Q: What does r²SCAN give for triclinic Si4CSn2Ge (P1, triclinic)?
A: The density is 4.492 g/cm³, the mean distance to the nearest neighbour is 2.182 Å, the lattice constant a is 7.005 Å, the lattice constant b is 7.250 Å and the lattice constant c is 7.793 Å.

Task: estimate the GGA-PBEsol result for cubic WNi4Al (F-43m, cubic).
Answer: density 10.50 g/cm³, mean distance to the nearest neighbour 2.448 Å, lattice constant a 6.556 Å and mean distance from the Ni site to its 6 nearest neighbours 2.318 Å

Q: What does GGA-PBEsol give for rhombohedral Cr3Fe3Ge2 (R32, rhombohedral)?
A: The density is 8.567 g/cm³, the mean distance to the nearest neighbour is 2.306 Å, the lattice constant a is 6.332 Å, the lattice constant c is 7.850 Å and the mean distance from the Fe site to its 14 nearest neighbours is 2.617 Å.

Q: What does GGA-PBEsol give for orthorhombic Ni2PtMn (Pmmm, orthorhombic)?
A: The density is 12.61 g/cm³, the mean distance to the nearest neighbour is 2.510 Å, the lattice constant a is 2.660 Å, the lattice constant b is 3.479 Å, the lattice constant c is 5.228 Å and the mean distance from the Ni site to its 12 nearest neighbours is 2.580 Å.

Task: estimate the r²SCAN result for tetragonal V2Mn (I4/mmm, tetragonal).
Answer: density 7.157 g/cm³, mean distance to the nearest neighbour 2.474 Å, lattice constant a 2.874 Å, lattice constant c 8.811 Å and mean distance from the V site to its 14 nearest neighbours 2.679 Å

Task: estimate the r²SCAN result for monoclinic CdMnSe2 (Cm, monoclinic).
Answer: density 5.000 g/cm³, mean distance to the nearest neighbour 2.566 Å, lattice constant a 7.324 Å, lattice constant b 4.259 Å, lattice constant c 7.345 Å and β of the conventional cell 109.4 °

Task: estimate the GGA-PBEsol result for Cd4HgZnTe6 (P3m1).
Answer: density 6.218 g/cm³, mean distance to the nearest neighbour 2.760 Å, lattice constant a 4.522 Å, lattice constant c 22.34 Å and mean distance from the Te site to its 4 nearest neighbours 2.778 Å

Q: What does GGA-PBEsol give for tetragonal CeIrAl4Sn2 (P4/mmm, tetragonal)?
A: The density is 6.749 g/cm³, the mean distance to the nearest neighbour is 2.688 Å, the lattice constant a is 4.209 Å, the lattice constant c is 9.413 Å and the mean distance from the Sn site to its first shell of neighbours is 2.819 Å.

Q: What does GGA-PBEsol give for tetragonal V2InGe (P4/mmm, tetragonal)?
A: The density is 7.667 g/cm³, the mean distance to the nearest neighbour is 2.523 Å, the lattice constant a is 3.249 Å, the lattice constant c is 5.938 Å and the mean distance from the V site to its 12 nearest neighbours is 2.837 Å.

Task: estimate the HSE result for monoclinic MgNi2O3 (C2/c, monoclinic) (remark: not the ground state).
Answer: density 5.706 g/cm³, mean distance to the nearest neighbour 2.089 Å, lattice constant a 5.123 Å, lattice constant b 8.894 Å, lattice constant c 5.140 Å and β of the conventional cell 109.4 °

Task: estimate the GGA-PBEsol result for triclinic Cu2HPSe4 (P1, triclinic).
Answer: density 5.182 g/cm³, mean distance to the nearest neighbour 2.091 Å, lattice constant a 5.240 Å, lattice constant b 5.357 Å, lattice constant c 6.564 Å and mean distance from the Se site to its first shell of neighbours 2.253 Å

Task: estimate the r²SCAN result for monoclinic Nb3VMoC5 (Cm, monoclinic).
Answer: density 7.566 g/cm³, mean distance to the nearest neighbour 2.156 Å, lattice constant a 9.827 Å, lattice constant b 4.400 Å, lattice constant c 6.951 Å and β of the conventional cell 134.8 °